DFT results

crystal	case	theory	remark	result
the gas-phase reaction Ti(NMe2)4 + NH3 → Ti(NH2)(NMe2)3 + HNMe2	-	ωB97M-V//PBE0-D3(BJ)	not checked against measurements; the barrier from the reactants' complex may be much higher	one-step activation enthalpy at 298 K relative to the separated reactants 55.0 kJ mol⁻¹; one-step Gibbs free energy barrier at 298 K and 1 bar relative to the separated reactants 102 kJ mol⁻¹; one-step Gibbs free energy barrier at 500 K and 1 bar relative to the separated reactants 133 kJ mol⁻¹; one-step Gibbs free energy barrier at 700 K and 1 bar relative to the separated reactants 162 kJ mol⁻¹
gas-phase reaction MoO2Br2 + SiH(NH2)3 → MoH(O)2Br + SiBr(NH2)3	second reactant: a molecular model of a hydride on nitride; surface modeled: silicon nitride	PBE0-D3(BJ)//ωB97X-D3(BJ) (ωB97X-V for some structures)	not checked against measurements; the saddle lies below the separated products; another of the model's groups binds in the highest saddle, which may lie too low	activation enthalpy at 298 K relative to the separated reactants on the singlet surface 13.7 kJ mol⁻¹
gas-phase proton-transfer reaction SiCl4 + CH3OH → SiCl3OCH3 + HCl	-	PBE0-D3(BJ)//ωB97X-D3(BJ)	the same calculation in ωB97M-V missed its lab check on activation energies	activation enthalpy at 298 K relative to the separated reactants on the singlet surface 62.1 kJ mol⁻¹
the gas-phase reaction Mo(NtBu)2(NMe2)2 + H2 → Mo(NtBu)2H(NMe2) + HNMe2	-	ωB97M(2)//PBE0-D3(BJ)	not checked against measurements	one-step activation enthalpy at 298 K relative to the separated reactants 119.3 kJ mol⁻¹
the gas-phase reaction YH3 + NH3 → YH2(NH2) + H2	-	CCSD(T)//PBE0-D3(BJ)	not checked against measurements; the reactants first form a complex; the barrier from the reactants' complex may be much higher	one-step activation enthalpy at 298 K relative to the separated reactants -76.1 kJ mol⁻¹
the gas-phase reaction Se(NMe2)2 + NH3 → Se(NH2)(NMe2) + HNMe2	-	CCSD(T)//ωB97M-V	not checked against measurements; the barrier from the reactants' complex may be much higher	one-step activation enthalpy at 298 K relative to the separated reactants 135.3 kJ mol⁻¹
gas-phase reaction AlH2Et → AlH + C2H6	-	PBE0-D3(BJ)	not checked against measurements	ΔH^‡(298 K), single step 226.6 kJ mol⁻¹; STS − S_reactants at 298 K and 1 bar, single step -17 J/(mol K)
gas-phase reaction Se(NEt2)2 + NH3 → Se(NH2)(NEt2) + HNEt2	-	PBE0-D3(BJ)//ωB97M-V	not checked against measurements; the barrier from the reactants' complex may be much higher	one-step activation enthalpy at 298 K relative to the separated reactants 122.4 kJ mol⁻¹
gas-phase protolysis Rh(cod)Cp + N2H4 → Rh(NH2NH)(cod) + CpH	cod: 1,5-cyclooctadiene	ωB97M-V//ωB97X-D3(BJ)	this method missed its lab check on activation energies	activation enthalpy at 298 K relative to the separated reactants on the singlet surface 133.3 kJ mol⁻¹
gas-phase reaction InMe2(NHEt) → InHMe2 + HN=CHMe	-	PBE0-D3(BJ)	not checked against measurements	ΔH^‡(298 K), single step 124.0 kJ mol⁻¹; STS − S_reactants at 298 K and 1 bar, single step -17 J/(mol K)
the gas-phase reaction Bi(NEtMe)3 → Bi(NHMe)(NEtMe)2 + C2H4	-	ωB97M-V//PBE0-D3(BJ)	not checked against measurements	ΔH^‡(298 K), single step 256.0 kJ mol⁻¹; one-step free-energy barrier, ΔG‡, at T = 298 K and p = 1 bar 257 kJ mol⁻¹; one-step free-energy barrier, ΔG‡, at T = 500 K and p = 1 bar 258 kJ mol⁻¹; one-step free-energy barrier, ΔG‡, at T = 700 K and p = 1 bar 259 kJ mol⁻¹
gas-phase addition reaction of MoOCl3 with NH3 giving Mo(NH2)(OH)Cl3	-	PW6B95-D3(BJ)//ωB97X-D3(BJ)	not checked against measurements	enthalpy of activation at 298 K (doublet pathway, from separated reactants) 97.5 kJ mol⁻¹